We ran LDA on wurtzite AlN co-doped with Zn (16.7% of cation sites) and Ti (16.7% of cation sites) ((0001) film, biaxial strain ε = +2%, one quasi-random cation arrangement in an Al$_{32}$Zn$_8$Ti$_8$N$_{48}$ cell) (remark: not checked against measurements) and found that its cell length a is 3.205 Å and its cell parameter c is 4.887 Å. When the O-Al pair (O$_\text{C}$–Al$_\text{C}$) in cubic diamond (carbon) (charge -1, atom: O with 2 C at 1.40 Å and 1 Al at 1.67 Å, part of the defect) is calculated with r2SCAN ΔSCF (remark: such values missed their lab check), the O 1s BE shift referenced to the O_i defect with charge 0 is 0.46 eV, the initial-state contribution to the O 1s core-level shift relative to interstitial O in charge state 0 is 0.86 eV and the core-hole screening contribution to the O 1s binding-energy shift with respect to the oxygen interstitial with charge 0 is -0.40 eV. We ran transition-state theory on r2SCAN+rVV10 on the etch step CF4(g) → CF3 (on 1 O) + F (on 1 Hf) (CF4 breaking its C-F bond) on clean surface of amorphous HfO$_2$ (surface area of 1.19 nm² per cell) (remark: not checked against measurements; one patch of a glass that a learned potential made) and found that its log10 of the gas-surface reaction rate per open site in s⁻¹ at 1 Torr and 25 °C, gas phase as the initial state is -18.3, its log10 of the gas-surface reaction rate per open site in s⁻¹ at 1 Torr and 250 °C, gas phase as the initial state is -9.5, its log10 of the gas-surface reaction rate per open site in s⁻¹ at 1 Torr and 600 °C, gas phase as the initial state is -4.6, its log10 of the rate constant (s⁻¹) from the adsorbed state at 25 °C is -15.5, its log10 of the rate constant (s⁻¹) from the adsorbed state at 250 °C is -3.6 and its log10 of the rate constant (s⁻¹) from the adsorbed state at 600 °C is 2.8. We ran CCSD(T)//ωB97X-D3(BJ) on gas-phase NH$_2$Cl fragmenting into NHCl and atomic hydrogen (remark: not checked against measurements) and found that its bond dissociation energy (BDE) at 0 K is 3.88 eV. When Ar trapped at a vacancy in Rh [Fm-3m] is calculated with r2SCAN (remark: not checked against measurements; the small cell strains the interstitial, raising its energy), the log₁₀(N$_{vac}$/N$_{host}$) for a trapped Ar fraction of 0.5 at T = 100 °C is -97.6, the log₁₀(N$_{vac}$/N$_{host}$) for a trapped Ar fraction of 0.5 at T = 400 °C is -54.4 and the log₁₀(N$_{vac}$/N$_{host}$) for a trapped Ar fraction of 0.5 at T = 800 °C is -34.4. When interstitial N$_2$ in an amorphous In–Ga–Zn oxide with atomic ratio In:Ga:Zn = 1:3:2 (at a void-edge site hosting molecular N$_2$ at q = 0, neither N coordinated to a metal, E$_F$ = E$_C$, N$_2$ gas reference) is calculated with HSE06 (relaxed in HSE06) (remark: a learned potential made the glass; not checked against measurements; without dispersion; one site in one model), the formation energy of the defect in the 0 charge state is 1.42 eV. When the reaction Ru(tmm)(CO)3 → Ru(tmm)(CO)2* + CO (Ru(tmm)(CO)3 = tricarbonyl(trimethylenemethane)ruthenium) at a full inhibitor layer of aniline (bound by aniline + OH* → C6H6N* + H2O; 2.3 per nm²) on monoclinic ZrO$_2$($\bar{1}$11), hydroxylated (4.5 bridging OH per nm²) (A = 1.33 nm² per cell) is calculated with HSE06-D3(BJ)//r2SCAN+rVV10 (remark: not checked against measurements), the transition-state energy relative to the separated reactants is 1.30 eV, the activation energy from the adsorbed state is 2.19 eV, the E$_{TS}$(inhibited) − E$_{TS}$(uninhibited), each at its best site is 0.58 eV and the adsorbed-product state energy with respect to the isolated reactants is 0.81 eV. When the vacancy-Si pair (V$_\text{Zn}$–Si$_\text{Ga}$) in IGZO [P2/m] (Ga and Zn ordered in rows, charge -1, atom: O with 2 Ga at 1.83 to 1.96 Å and 1 Zn at 1.91 Å, 2.1 Å from the defect) is calculated with r2SCAN ΔSCF (remark: such values missed their lab check), the O 1s core-level shift relative to the same site in the perfect crystal is -1.09 eV, the O 1s binding energy minus its site-averaged value in the defect-free lattice is -1.01 eV, the initial-state O 1s binding-energy shift with respect to the corresponding site in the pristine crystal is -1.20 eV and the final-state contribution to the O 1s core-level shift relative to the same site in the perfect crystal is 0.11 eV. When a C atom (in C4H12NSi; bonded to 3 H and Si; C-Si 1.90 Å) of reacted SiMe3(NMe2) (split into C4H12NSi (on Mo) and CH3 (on Mo)) on bare Mo(110) (coverage 0.89 per nm²) is calculated with r2SCAN ΔSCF on r2SCAN+rVV10 geometries (remark: not checked against measurements; other products may be lower), the C 1s core-level shift vs. C bound to 3 H and Si in gas-phase DMATMS after adding the work function of the adsorbate-free surface is -0.78 eV, the initial-state component of the C 1s chemical shift with respect to C with one Si and 3 H neighbours in N,N-dimethyltrimethylsilylamine vapour, after addition of the pre-adsorption surface work function is 1.46 eV and the ΔBE_final(C 1s) (screening term, vs C bonded to 3 H and Si in gas-phase Me3SiNMe2, adsorbate-free surface WF added) is -2.24 eV. When *SiHBr → *SiBr + *H over W(110) is calculated with r2SCAN+rVV10//rev-vdW-DF2 (remark: not checked against measurements), the reaction energy with each species adsorbed separately is -0.58 eV. When the band of the O-H stretch of weakly hydrogen-bonded OH bonded to two Al (2 modes per cell) at the reacting site after the step O-H* + SiCl4 → O-SiCl3* + HCl on hydroxylated α-Al2O3(0001), with 15.3 bridging OH per nm² (1.4 nm² cell) is calculated with rev-vdW-DF2 (remark: such values missed their lab check in r2SCAN+rVV10; the product may have lower forms), the intensity-weighted centroid of the harmonic frequencies is 3670 cm-1. We ran RPBE//r2SCAN+rVV10 on the etch step *Ti + *NH2 + HBr(g) → *Ti-Br + NH3(g) (HBr turning NH2 into NH3; once the site has reacted with 2 HBr) on clean (100) surface of TiN (surface area of 1.16 nm² per cell) (remark: not checked against measurements) and found that its reaction energy from the separated reactants to the separated products is -1.23 eV, its E$_{rxn}$ at the best site found, isolated reactants to isolated products is -1.31 eV, its energy change from the separated reactants to the products as adsorbed, desorption not included is -1.60 eV and its energy to desorb the gaseous product is 0.37 eV. When interstitial Ti in 2H-tungsten disulphide is calculated with HSE06 (remark: a lower state may be missing; a less sure level; this method missed its lab check on levels), the zero-phonon transition energy for hole capture by the q = +1 defect is 1.07 eV, the lattice relaxation energy for hole capture by the +1 charge state is 0.04 eV, the vertical emission energy for radiative hole capture by the +1 state is 1.03 eV and the emission bandwidth at 300 K for hole capture by a center of charge +1 is 0.10 eV. We ran r2SCAN+rVV10 on Al in place of Hf at the 180° domain wall on (010) in polar orthorhombic (Pca21) HfO2 (with the tetragonal pattern reversed and the polar layers in register, which is locally Pbca, at -2% biaxial strain across the polar axis, charge -1, defect at (0, 0, 0) of the non-polar parent's cell, one defect per 52 Å² of wall, wall moving with oxygen crossing the cation plane) (remark: not checked against measurements; uncorrected for its images' field, which can attract the wall) and found that its ΔE‡ of the domain-wall step through the defect, easier direction is 0.591 eV, its barrier to the wall stepping through the defect in the less favorable direction is 0.810 eV, its ΔE$_{barrier}$ for the DW to pass the defect, overall, easier direction is 0.954 eV and its overall DW propagation barrier across the defect site (harder direction) is 0.963 eV. We ran LAK on r2SCAN geometries on an O atom (bonded to 3 In and 1 Zn; 3.64 Å from the defect) at interstitial H (charge -1; as a hydroxyl; nearest metals In at 2.6 Å, Ga at 2.7 Å, In at 2.7 Å, In at 3.1 Å and Zn at 3.2 Å) in amorphous indium gallium zinc oxide with an atomic ratio of In:Ga:Zn = 10:1:1 (remark: such values missed their lab check; a learned potential made the glass; metals trap two of the electrons, and in HSE06 such forms are almost never as stable as charge +1; includes a lasting rearrangement of the glass; the sign means little, as η is near 1) and found that its C_Q (e²qQ/h) of ¹⁷O is -2.01 MHz. When gaseous Ni(OH)(Me-amd) (name: (N,N'-dimethylacetamidinato)(hydroxo)nickel) is calculated with r2SCAN-D4//ωB97X-D3(BJ) (remark: the singlet is spin-contaminated, so the true gap may differ much), the singlet–triplet electronic energy gap (E$_S$ − E$_T$) is 0.37 eV. We ran one-shot HSE06 on r2SCAN+rVV10 orbitals and geometries on a free-standing (110) film of 4 cation layers cut from rutile (P42/mnm) SnO2 (2×1 cell, with 2 HCl taken up on each face per 43 Å² cell) (remark: not checked against measurements; sensitive to the arrangement of H; the k-mesh can miss a band edge) and found that its IP (average of both sides) is 7.85 eV. When the etch step *RuO + *Cl → RuOCl(g) (the Ru is an adatom, and takes Cl from the terrace) on Ru(0001) with a terrace Cl coverage of 4.0 nm⁻² (surface area of 1.01 nm² per cell) is calculated with r2SCAN+rVV10 (remark: not checked against measurements; a higher saddle may lie on the way; a structure isn't fully relaxed; the open-shell product is less sure), the overall activation barrier including product desorption (maximum energy increase from any state to a subsequent one) is 5.14 eV. We ran transition-state theory on optB88-vdW//r2SCAN+rVV10 on the reaction N-H* + MoO2Cl2 → N-MoO2Cl* + HCl at a full inhibitor layer of CF3COOH (bound by CF3COOH + NH2* → C2O2F3* + NH3; 3.4 per nm²) on amorphous Si3N4 with 4.3 NH2 and 4.3 NH per nm² (1.16 nm² cell, gas at 10 Pa) (remark: not checked against measurements; its edge-sharing tetrahedra may be unusually reactive; one patch of a glass that a learned potential made; the slab has a lower form; with estimated vibrations) and found that its log₁₀ of the net reaction rate per surface site (s⁻¹) at 250 °C, side reactions ignored is -5.3, its log₁₀ of the net reaction rate per surface site (s⁻¹) at 400 °C, side reactions ignored is -4.3 and its log₁₀ of the net reaction rate per surface site (s⁻¹) at 550 °C, side reactions ignored is -3.6. We ran r2SCAN on B32 ZnLi (remark: not checked against measurements) and found that its contribution of open sheets to the total Fermi surface area is 87 % and its fraction of the total Fermi surface area in closed hole pockets is 13 %. We ran r2SCAN+rVV10 on the reaction MgCl2* + CO(g) → MgCl2(CO)* at a top Mg atom (originally bonded to 5 O) on clean (100) surface of MgO (surface area of 1.41 nm² per cell) (remark: not checked against measurements; a state may be metastable) and found that its reaction energy ΔE for taking up the ligand is 0.13 eV. When C2/m β-Ga$_2$O$_3$ with 5.56% S-for-O substitution (3.2×10²¹ dopants per cm³) (periodic array of neutral dopants, site beside 3 Ga (1 of them tetrahedral), at the undoped r2SCAN lattice, no spin-orbit coupling) is calculated with TASK on r2SCAN geometries (remark: not checked against measurements), the conduction-band velocity normalised to the undoped value, after correction for supercell folding, at the energy to which one electron per dopant would fill the band is 0.98, the spectral weight retained by the unfolded CB at the energy that one electron per dopant would fill it to is 91 %, the S character of the CB (at E$_F$ for 1 e⁻ per dopant) is 3.0 % and the projected weight of the undoped conduction band on the atom to be replaced, at the level one electron per dopant would reach is 3.0 %. We ran ωB97M(2) with measured sublimation enthalpies and rev-vdW-DF2's formation energy of the solid on the reaction Co(iPr-amd)2(g) + AlI3(g) → CoAl(s) + 2 CH3CN(g) + 7/2 C2H4(g) + 2 HCN(g) + 3/2 I2(g) + 3 CH4(g) (iPr-amd: N,N'-diisopropylacetamidinate) (remark: the same calculation in ωB97M-V missed its lab check) and found that its reaction enthalpy ΔH at T = 298 K is 7.42 eV. We ran ωB97M-V/C-PCM//B3LYP-D4 with no outer waters and a literature proton hydration energy on the reaction [Co(H$_2$O)$_6$]³⁺ ⇌ [Co(OH)(H$_2$O)$_5$]²⁺ + H⁺ in aqueous solution (remark: the same calculation in ωB97M-V/SMD missed its lab check) and found that its pK_a at 25 °C is -16.3. When V_O with added N near the a-Al$_2$O$_3$/a-InGaZnO$_4$ interface (1.5 Å deep in a-InGaZnO$_4$, measured from interface 1) is calculated with TASK (remark: one site in one model; the glass itself may hold the carrier; includes a wider rearrangement of the stack; the same calculation in HSE06 missed its lab check), the +1/-1 CTL referenced to the VBM of amorphous InGaZnO$_4$ is 0.78 eV. When C on O's site near the interface of amorphous SiO2 on amorphous InGaZnO4 (model 2) (4.0 Å into the amorphous InGaZnO4 from interface 1) is calculated with TASK (remark: one site in one model; a metastable level in HSE06; includes a wider rearrangement of the stack; the same calculation in HSE06 missed its lab check), the +2/+1 CTL referenced to the VBM of amorphous InGaZnO$_4$ is 1.10 eV and the 0/-1 CTL referenced to the VBM of amorphous InGaZnO$_4$ is 1.01 eV. When AlMe3 adsorbed on GaN(0001), with H on three in four of the top Ga atoms (non-dissociative adsorption, θ = 0.95 nm⁻²) is calculated with r2SCAN+rVV10 (remark: the slab has an unscreened polarization field; a bond of the surface opens), the surface preparation energy (distortion to the adsorption geometry) is 1.17 eV, the adsorbate deformation energy is 2.05 eV, the interaction energy between the distorted adsorbate and distorted surface is -4.95 eV and the E$_{ads}$,nl (nonlocal dispersion part of the adsorption energy) is -0.48 eV. We ran RPBE on Ir adatom at a close-packed Ta(110) step (remark: the same calculation in r2SCAN+rVV10 missed its lab check on barriers) and found that its E$_d$ on the upper terrace (hop mechanism) is 0.736 eV, its step-edge diffusion barrier (hopping along the step's foot) is 0.643 eV, its step-down diffusion barrier via the hopping mechanism, relative to the upper-edge site is 1.603 eV, its ESB for a descending hop (descent transition state relative to terrace transition state) is 0.913 eV, its step-descent barrier by exchange, from the upper step edge is 0.872 eV and its step-edge (Ehrlich–Schwoebel) barrier for interlayer exchange, descent saddle minus terrace saddle is 0.182 eV. We ran r2SCAN-D4//ωB97X-D3(BJ) on the gas-phase ion-pair formation e⁻ + OSiMe3 → Si(O)Me2⁺ + CH3⁻ + e⁻ (parent molecule: trimethylsiloxyl radical) (remark: not checked against measurements) and found that its reaction threshold energy from thermochemistry at 0 K is 10.45 eV. We ran r2SCAN + Boltzmann transport with a constant relaxation time on Pt$_2$LuSi [Pnma] (r2SCAN-optimized geometry, lattice parameters a > b > c) (remark: this method missed its lab check on Hall coefficients for a constant mean free path) and found that its low-field ordinary Hall constant at 295 K for a field applied along the a direction (positive if hole-like) is -3.74 ×10⁻¹⁰ m³/C, its ordinary Hall coefficient R$_0$ at 295 K in a weak field parallel to b (negative for electron-like carriers) is -3.35 ×10⁻¹⁰ m³/C, its low-field ordinary Hall coeff. (295 K, B ∥ c, n-type negative) is -1.88 ×10⁻¹⁰ m³/C and its ordinary Hall coefficient R$_0$ in the weak-field limit at 295 K, averaged over directions (negative for electron-like carriers) is -2.99 ×10⁻¹⁰ m³/C. When an O atom (bonded to 3 In at 2.01 to 2.09 Å) in amorphous In-Ga-Zn oxide (In:Ga:Zn = 3:1:2) (defect-free, quenched sample 4) is calculated with r2SCAN with semicore states (remark: such values missed their lab check; a learned potential made the glass), the C_Q (e²qQ/h) of ¹⁷O is 5.50 MHz. We ran optB88-vdW//rev-vdW-DF2 on Ta(N(CH$_3$)$_2$)(NH)* → Ta(NH)* + N(CH$_3$)$_2$* on the N-terminated ε-TaN(10$\bar{1}$1) surface (remark: this method puts whole depositions too far uphill) and found that its reaction energy with each species adsorbed separately is 0.12 eV.